crystal  space group  system  method  remark  result
tungsten carbide  P-6m2  vacancy-mediated migration of vanadium, on the W sublattice, in a pair with one W vacancy  r2SCAN meta-GGA  this method missed its lab check  Q at fixed vacancy concentration 3.51 eV
amorphous In2O3  -  O atom (bonded to 3 In; to 4 In without the defect; 1.62 Å from the defect) at an O vacancy (charge +2; the missing O was bonded to 3 In; nearest metals In at 2.1 Å, In at 2.2 Å, In at 2.4 Å, In at 2.8 Å and In at 3.3 Å)  r2SCAN meta-GGA  such values missed their lab check; a learned potential made the glass  oxygen-17 quadrupolar coupling C_Q 4.53 MHz; η (EFG) 0.15
clean amorphous InGaZnO4 surface  -  reaction TiCl4 → TiCl3* + Cl* (dissociative adsorption), cell area 1.16 nm²  r2SCAN+rVV10  one patch of a glass that a learned potential made; charges from the smooth valence density  total Bader charge of the atoms that came from the gas, at the transition state -0.15 e; combined Bader charge of the gas-phase-derived atoms in the adsorbed product state -0.13 e
a-Al3O3N  -  one triplet O2 molecule, bottleneck geometry for a single cell: centre to nearest atom of the empty glass 1.4 Å, shortest guest–glass separation O···Al 2.03 Å  transition-state theory on r2SCAN+rVV10  not checked against measurements; a learned potential made the glass; bonds of the glass change; the search can miss sites where the gas takes an electron or reacts; for the intact gas, which may also react with the glass; the gas reacts beyond the saddle; the gas is partly an ion, which semilocal DFT favours; some of the gas's spin passes to the glass; uncertain by an order of magnitude or more; a real film may be far more permeable  log_10 of the 25 °C dilute-gas permeability through that cell, expressed in mol s⁻¹ m⁻¹ Pa⁻¹ -87.2; log_10 of the 200 °C dilute-gas permeability through that cell, expressed in mol s⁻¹ m⁻¹ Pa⁻¹ -60.8; log_10 of the 400 °C dilute-gas permeability through that cell, expressed in mol s⁻¹ m⁻¹ Pa⁻¹ -47.4
layered hexagonal (held flat) AlN with B on 8.33% of the cation sites and La on 8.33% of the cation sites  -  stress-free, one quasi-random Al40B4La4N48 cell  DFT (PBEsol)  the same calculation in HSE06 missed its lab check  computed electronic band gap (counting any defect levels) 2.06 eV
wurtzite gallium nitride  -  cobalt incorporated on the gallium sublattice, charge +1, spin 5/2, about C3v symmetry, nucleus: Ga with 4 N at 1.93 to 1.98 Å, 3.2 Å from the atom with the most spin, mean of 6 alike  HSE06 hybrid DFT  the isotropic part lacks core polarization  gallium-69 hyperfine parameter along the principal axis of weakest coupling -0.38 MHz; ⁶⁹Ga principal hyperfine coupling constant (second largest in magnitude) -4.43 MHz; ⁶⁹Ga principal hyperfine coupling constant (largest in magnitude) -5.20 MHz
diamond cubic silicon  Fd-3m  complex formed by a substitutional gold atom and a substitutional indium atom, charge -1, spin 1/2, about Cs symmetry, nucleus: Au with 3 Si at 2.35 to 2.39 Å and 1 In at 2.74 Å, part of the defect, 2.38 Å from the atom with the most spin  DD-PBE0 on HSE06 geometries  -  spin density integrated over the atom's Voronoi cell 0.160 electrons
α-cristobalite SiO2(101) surface with 4.9 Si-CH3 groups per nm²  -  Ru atom (in O4Ru; bonded to 4 O) of reacted RuO4 (turned into CH3O4Ru (with CH3 from the slab, on Si)), at a coverage of 0.61/nm²  r2SCAN ΔSCF on r2SCAN+rVV10 geometries  its lab check passed, but had no case like this; its calibration, in a metal, may not carry over; other products may be lower; less sure, as electrons probably drifted into a level that the hole pulls down; functionals disagree widely; less sure for a transition metal in a compound  BE(Ru 3d5/2) relative to E_vac of the surface prior to adsorption (single-line experimental calibration) 291.16 eV